First-principles data

crystal & theory & remark & result \\
\hline
Si-La-O-N glass (cation ratio Si:La = 95:5, N/(N+O) = 0.16) & HSE06 hybrid DFT & a learned potential made the glass & calculated E$_g$ (with band tails) 4.96 eV \\
aluminum scandium oxide glass (Sc/(Al+Sc) = 0.41) & r2SCAN with HSE06's shift & a learned potential made the glass & calculated Tauc-plot optical bandgap 5.75 eV; RI at 633 nm 1.861 \\
silicon yttrium oxide glass (Y/(Si+Y) = 0.2) & r2SCAN+rVV10 & a learned potential made the glass & density 2.934 g/cc; E 68.8 GPa; average cation coordination 4.42; average bond length 1.815 Å; formation energy per atom -3.13 eV atom⁻¹ \\
ZnGaWO$_x$ glass (Zn:Ga:W = 47:33:20) & r2SCAN with HSE06's shift & a learned potential made the glass & calculated Tauc-plot optical bandgap 3.78 eV; RI at 633 nm 1.918 \\
ZrAlGeO$_x$ glass (Zr:Al:Ge = 62:20:18) & r2SCAN meta-GGA & a learned potential made the glass & static dielectric constant 17.2 \\
HfAlO$_x$ glass (Hf:Al = 53:47) & r2SCAN meta-GGA & a learned potential made the glass & static dielectric constant 15.0 \\
GeSiBPO$_x$ glass (Ge:Si:B:P = 31:27:23:19) & r2SCAN+rVV10 & a learned potential made the glass & density 2.777 g/cc; E 50.1 GPa; average cation coordination 3.87; average bond length 1.607 Å; formation energy per atom -2.32 eV atom⁻¹ \\
Al-Ba-O-N glass (cation ratio Al:Ba = 89:11, N/(N+O) = 0.43) & r2SCAN+rVV10 & a learned potential made the glass & density 3.546 g/cc; E 159 GPa; average cation coordination 4.56; average bond length 2.041 Å; formation energy per atom -2.36 eV atom⁻¹ \\
As–Sb–Se glass (40 at.% As, 11 at.% Sb and 49 at.% Se) & r2SCAN with HSE06's shift & a learned potential made the glass; this method failed a lab check: Tauc gap, between like materials & calculated Tauc-plot optical bandgap 1.27 eV \\
glassy Ni–Co–P (67 at.% Ni, 8 at.% Co and 25 at.% P) & r2SCAN meta-GGA & a learned potential made the glass & density 7.919 g/cc; mean coordination number 11.6; average bond length 2.456 Å; formation energy per atom -0.325 eV atom⁻¹ \\
amorphous Hf64Zr24Mg12 oxide & r2SCAN with HSE06's shift & a learned potential made the glass & calculated Tauc-plot optical bandgap 5.33 eV; RI at 633 nm 2.095 \\
SnGaSiAlO$_x$ glass (Sn:Ga:Si:Al = 55:19:18:8) & r2SCAN+rVV10 & a learned potential made the glass & density 5.258 g/cc; E 102 GPa; average cation coordination 5.13; average bond length 1.955 Å; formation energy per atom -2.08 eV atom⁻¹ \\
InZnAlSnO$_x$ glass (In:Zn:Al:Sn = 40:26:23:11) & r2SCAN+rVV10 & a learned potential made the glass & density 5.766 g/cc; E 115 GPa; average cation coordination 5.00; average bond length 2.034 Å; formation energy per atom -2.06 eV atom⁻¹ \\
Si-Al-Mg-Ta-O-N glass (cation ratio Si:Al:Mg:Ta = 39:30:19:12, N/(N+O) = 0.2) & a learned potential & - & density 3.564 g/cc; number density (ρ$_N$) 78.83 atoms/nm³; mean coordination of the cations 4.386 \\
Ge–Te–Se glass (45 at.% Ge, 16 at.% Te and 39 at.% Se) & r2SCAN with HSE06's shift & a learned potential made the glass & RI at 1550 nm 3.624 \\
glassy Fe–Ni–Hf (76 at.% Fe, 14 at.% Ni and 10 at.% Hf) & r2SCAN meta-GGA & a learned potential made the glass & density 8.942 g/cc; mean coordination number 12.5; average bond length 2.626 Å; formation energy per atom 0.0353 eV atom⁻¹ \\